Calculated properties

crystal; space group; theory; result
BaFeZnGa2; P4/mmm; r²SCAN; "electrons per atom (filled shells, Ga 4s) 1.5; band centre from the Fermi level (filled shells, Ga 4s) -6.02 eV; electrons per atom (filled shells, Ga 4p) 2.5; band centre from the Fermi level (filled shells, Ga 4p) -2.28 eV"
Y5Mg4Hf; P4/mmm; r²SCAN; "electrons per atom (filled shells, Y 4d) 2.4; band centre from the Fermi level (filled shells, Y 4d) -1.12 eV; electrons per atom (filled shells, Hf 5d) 2.9; band centre from the Fermi level (filled shells, Hf 5d) -0.97 eV"
Y6P5Te; C2/m; r²SCAN; "electrons per atom (filled shells, Y 4d) 2.0; electrons per atom (filled shells, P 3p) 4.0; band centre from the Fermi level (filled shells, P 3p) -2.88 eV; electrons per atom (filled shells, Te 5s) 1.6; band centre from the Fermi level (filled shells, Te 5s) -12.41 eV; electrons per atom (filled shells, Te 5p) 4.5"
Ti4SnP2S; P-6m2; r²SCAN; "electrons per atom (filled shells, P 3p) 3.8; band centre from the Fermi level (filled shells, P 3p) -4.28 eV; electrons per atom (filled shells, S 3p) 4.7; band centre from the Fermi level (filled shells, S 3p) -5.25 eV"
Y3Mg2RhIr2In; Amm2; r²SCAN; "electrons per atom (filled shells, Y 4d) 2.1; band centre from the Fermi level (filled shells, Y 4d) -2.51 eV; electrons per atom (filled shells, Rh 4d) 8.7; band centre from the Fermi level (filled shells, Rh 4d) -2.30 eV; electrons per atom (filled shells, Ir 5d) 8.3; band centre from the Fermi level (filled shells, Ir 5d) -2.39 eV"
Sc8CP3Se4; R-3m; r²SCAN; "electrons per atom (filled shells, Se 4p) 4.8; band centre from the Fermi level (filled shells, Se 4p) -4.45 eV"
LaIrGa; P6_3/mmc; r²SCAN; "electrons per atom (filled shells, La 5d) 2.0; band centre from the Fermi level (filled shells, La 5d) -2.67 eV; electrons per atom (filled shells, La 4f) 0.2; band centre from the Fermi level (filled shells, La 4f) -1.88 eV; electrons per atom (filled shells, Ir 5d) 8.1; band centre from the Fermi level (filled shells, Ir 5d) -2.47 eV"
C16H10N4; C2; r²SCAN+rVV10; "electrons per atom (filled shells, C 2p) 2.7; band centre from the valence band top (filled shells, C 2p) -4.78 eV; electrons per atom (filled shells, H 1s) 0.7; band centre from the valence band top (filled shells, H 1s) -5.59 eV; electrons per atom (filled shells, N 2p) 3.6; band centre from the valence band top (filled shells, N 2p) -3.45 eV"
AgBiSF2; Cmcm; r²SCAN; "electrons per atom (filled shells, S 3p) 4.7; band centre from the valence band top (filled shells, S 3p) -2.34 eV; electrons per atom (filled shells, F 2p) 5.6; band centre from the valence band top (filled shells, F 2p) -3.84 eV"
TaV4Al3; Pmmm; r²SCAN; "electrons per atom (filled shells, Ta 5d) 4.2; band centre from the Fermi level (filled shells, Ta 5d) -2.23 eV; electrons per atom (filled shells, V 3d) 3.9; band centre from the Fermi level (filled shells, V 3d) -1.57 eV; electrons per atom (filled shells, Al 3p) 2.5; band centre from the Fermi level (filled shells, Al 3p) -3.34 eV"
Rb2NaCo(CN)6; P2_1/c; r²SCAN; "electrons per atom (filled shells, N 2p) 3.7; band centre from the valence band top (filled shells, N 2p) -1.92 eV"
PdTeSe2; P2/c; r²SCAN; "electrons per atom (filled shells, Se 4p) 4.3; band centre from the Fermi level (filled shells, Se 4p) -3.67 eV"